compound & case & functional & remark & binding energy of F relative to interstitial F at 4.7 Å into the amorphous SiO$_{2}$, positive for bound, E$_{F}$ at the a-Al$_{2}$O$_{3}$ midgap [eV] & binding energy relative to interstitial F 4.7 Å into amorphous SiO$_{2}$, bound positive, Fermi level at the amorphous Al$_{2}$O$_{3}$ conduction band edge [eV] \\
\hline
missing O atom with F added, near the boundary of amorphous Al$_{2}$O$_{3}$ on amorphous SiO$_{2}$ & 0.5 Å into the a-SiO$_{2}$ from interface 1 & r2SCAN meta-GGA & one site in one model; includes a wider rearrangement of the stack; not checked against measurements & 3.04 & 0.61 \\